Calculated properties

With PBE+D3, we obtain for the (010) face of BGaAlP₃ (Imm2) (slab thickness = 7.2 Å) an ionization potential of 5.00 eV.